{"compound": "BaSrLaRuO6", "space_group": "F-43m", "method": "PBEsol+SOC", "remark": "not the ground state; doubtful: the gap is so narrow that the bands may be crossed or inverted", "computed band gap [eV]": 0.06}
{"compound": "NaTbTe2", "space_group": "R-3m", "method": "r²SCAN", "largest spin moment on one atom [μB]": 5.769}
{"compound": "MnFe₂Co₂", "space_group": "Fmm2, no. 42", "method": "MEAM (force field)", "volume [Å³/atom]": 11.5}
{"compound": "K₅CoSeO₂", "space_group": "P4/mmm, no. 123", "method": "LDA+U", "net moment [μB/atom]": 0.22}